## cryolite (trisodium hexafluoroaluminate), Ge_{Al}, 1 of 4 replaced
WC results
net spin moment of the cell: 1 μB
largest spin moment on one atom: 0.360 μB